Computed values

Formula & Space group & System & Method & Remark & Result \\
\hline
Rh$_3$PrB$_2$ & P6/mmm & - & PBEsol+DMFT & - & largest persistent d-electron local moment in the paramagnet 0.053 μ_B; maximum instantaneous local moment of a d shell 1.244 μ_B; quasiparticle mass enhancement 1.053 \\
Mg3Ir2CuIn3 & P-62m & (10-10) surface, 19.8 Å film & DFT-HSE06 & doubtful & N(E) within ~0.2 eV of E$_F$ 0.351 states/eV per atom \\
Au2CuAgS8 & P2 & - & DFT-PBEsol & - & formation energy -0.07 eV atom⁻¹ \\
Co$_2$YP$_2$ & P4/nmm & - & DFT-PBEsol & - & polycrystalline shear wave velocity 3.593 km/s; Debye temperature from elastic constants 502.6 K \\
SnCuAg$_2$ & Pmmn & (100) face, 6.9 Å thick film & DFT-r2SCAN & - & mean nearest-neighbour distance 2.827 Å; extent of the slab's atomic coordinates along the surface normal 4.958 Å; shortest interatomic distance 2.770 Å \\
RhWNb$_6$ & I4/mmm & - & rev-vdW-DF2 & doubtful: it includes the strain energy of another functional's geometry & formation energy -0.13 eV atom⁻¹ \\
WTaC & P$\bar{3}$m1 & neutral C vacancy (V$_{\mathrm{C}}$) (next to 6 Ta), pure-element reservoirs, 48-atom supercell & DFT-r2SCAN & - & E$_{form}$ 3.36 eV \\
CaV2O6 & C2/m & Ge substituting for O (site 3 of 3), 1 in 18 & DFT-r2SCAN & - & substitution energy 4.75 eV \\
Sc2S3 & P-1 & - & DFT-r2SCAN & - & a-axis length 6.410 Å; b-axis lattice constant 6.411 Å; c 12.27 Å \\
Al$_3$Ga$_4$P$_4$As$_3$ & R3m & - & HISS & - & theoretical maximum bandgap in the neighbourhood of the Fermi energy 2.201 eV; theoretical gap between the highest occupied and lowest unoccupied levels 2.201 eV \\
Hf$_2$As & P$\bar{6}$2m & (10$\bar{1}$0) face, 12.5 Å thick film & r2SCAN+SOC & - & N(E) within ~0.2 eV of E$_F$ 0.630 states/eV per atom \\
BaSrSn2Se4 & P2/m & Ag substituting for Sn (site 1 of 2), 1 in 8 & DD-r2SCANH & doubtful & total spin magnetic moment of the cell 0.000 μ_B; largest local magnetic moment (spin contribution) 0.001 μ_B \\
Al$_4$GaAg$_3$Ba$_2$ & C222 & Ca dopant on a Ba site (Ca$_{\mathrm{Ba}}$), substituted fraction x = 1/6 & DFT-HSE06 & - & N(E) within ~0.4 eV of E$_F$ 0.442 states/eV per atom \\
Cu$_2$Sr$_3$Ba & C2/m & Pd dopant on a Cu site (Pd$_{\mathrm{Cu}}$) (site 2 of 2), substituted fraction x = 1/12 & DFT-PBEsol & - & N(E) within ~0.4 eV of E$_F$ 0.863 states/eV per atom \\
Cs2KRbTe4Se2 & Cm & - & DFT-HSE06 & - & mean nearest-neighbour (NN) separation for tellurium 2.576 Å; mean nearest-neighbour (NN) separation for selenium 2.576 Å \\
AuMn$_2$Zr$_3$ & P4/mmm & - & DFT-r2SCAN & - & a-axis length 3.217 Å; c 10.08 Å \\
PdSeO3 & - & neutral Pd-on-Se antisite in a sheet, 40-atom cell & HISS & - & VBM depth below vacuum 6.87 eV \\
Sr3Zn2Ga & P-3m1 & - & MACE-MPA-0 (machine-learned potential) & - & atomic volume 30.2 A^3/atom \\
Rh$_2$HfLa & P4/mmm & - & PET-MAD-S 1.6 (machine-learned potential) & - & elastic stiffness coefficient c$_{44}$ 15.46 GPa; polycrystalline Poisson's ratio ν (Hill average) 0.405; polycrystalline longitudinal elastic wave velocity v$_l$ 3.849 km/s; polycrystalline shear wave velocity 1.539 km/s; Debye temperature from elastic constants 192.5 K \\
Ti$_2$HfSiO$_8$ & Cmm2 & neutral Hf-on-Ti antisite (Hf$_{\mathrm{Ti}}$) (site 1 of 2), pure-element reservoirs, 48-atom supercell & DFT-HSE06 & - & E$_{form}$ -0.94 eV \\
FeSc$_5$ & C2/m & (110) face, 12.2 Å thick film & DFT-PBEsol & - & specific surface energy 1.57 J/m^2 \\
BiCuBa & P$\bar{6}$m2 & (11$\bar{2}$0) face, 11.6 Å thick film & DFT-r2SCAN & - & electron affinity (EA) 3.06 eV \\
PtSe$_4$ & P2$_1$/c & two-dimensional crystal, 1-layer-thick film & r2SCAN+D3(BJ) & - & formation energy -0.11 eV atom⁻¹ \\
ZnPS$_3$ & P$\bar{1}$ & two-dimensional crystal, 1-layer-thick film & r2SCAN+D3(BJ) & - & cleaving energy 0.28 J/m^2 \\
Mo$_3$Nb$_2$Ti & P4/mmm & Cr dopant on a Nb site (Cr$_{\mathrm{Nb}}$), substituted fraction x = 1/8 & r2SCAN+rVV10 & - & N(E) within ~0.4 eV of E$_F$ 0.964 states/eV per atom \\
Zn$_2$Cu$_2$Mg$_3$P$_4$ & P$\bar{3}$m1 & C dopant on a P site (C$_{\mathrm{P}}$) (3-fold site), substituted fraction x = 1/12 & r2SCAN+SOC & - & N(E) within ~0.4 eV of E$_F$ 0.092 states/eV per atom \\
KSbO$_3$ & Fd$\bar{3}$m & Ti dopant on a Sb site (Ti$_{\mathrm{Sb}}$), substituted fraction x = 1/8 & DFT-PBEsol & - & total spin magnetic moment of the cell 1 μ_B; largest local magnetic moment (spin contribution) 0.112 μ_B \\
Sn$_2$Cu$_3$Ni$_6$Sb & P$\bar{3}$m1 & - & DFT-PBEsol & - & N(E) within ~0.4 eV of E$_F$ 0.548 states/eV per atom \\
Bi$_2$CdCa$_2$ & Cmc2$_1$ & (100) face, 9.5 Å thick film & DFT-HSE06 & - & electron affinity (EA) 3.50 eV \\
RhIr$_2$ & I4/mmm & - & PBEsol+DMFT & - & largest persistent d-electron local moment in the paramagnet 0.099 μ_B; maximum instantaneous local moment of a d shell 1.288 μ_B; quasiparticle mass enhancement 1.059 \\
HfMg$_2$O$_4$ & Fd$\bar{3}$m & neutral Mg vacancy (V$_{\mathrm{Mg}}$), pure-element reservoirs, 28-atom supercell & DFT (LDA) & doubtful: it includes the strain energy of another functional's geometry & E$_{form}$ 9.95 eV \\
PdMnTe$_2$ & R3m & two-dimensional crystal, 3-layer & DFT-HSE06 & - & theoretical energy gap 0.00 eV \\